First-principles data

r2SCAN+rVV10 predicts that RbAuI2Br2 (P2_1/c) has a mean electron effective mass of 2.58 m_e.

DFT (r2SCAN) gives Pd2OBr2 (I4_1/amd) a mean electron effective mass of 1.40 m_e.

r2SCAN+D4 gives BiI2Cl (Immm) a mean electron effective mass of 0.25 m_e.

DFT (r2SCAN) predicts that tellurium disulfide (C2) has a mean electron effective mass of 1.02 m_e.

DFT (r2SCAN) gives beta-manganese selenide a mean electron effective mass of 1.28 m_e.

DFT (r2SCAN) gives Tl2FeBrF4 (P4/mmm) a mean electron effective mass of 48.73 m_e.

r2SCAN+rVV10 gives Mn3SnTe4 (R-3m) a mean electron effective mass of 1.02 m_e.

DFT (r2SCAN) gives B2 strontium oxide a mean electron effective mass of 0.59 m_e. In experiments on SrO (Fm-3m), the electron mass is 0.77 m_e (polaron, Hall mobility).

DFT (r2SCAN) predicts that BaZnBe2O4 (P-62c) has a mean electron effective mass of 0.59 m_e.

DFT (r2SCAN) gives SrSc2S4 (Cmcm) a mean electron effective mass of 0.61 m_e.

DFT (r2SCAN) gives ZnAl2O4 spinel (Fd-3m) a mean electron effective mass of 0.38 m_e.

DFT (r2SCAN) gives BiCdO2I (I4mm) a mean electron effective mass of 0.31 m_e.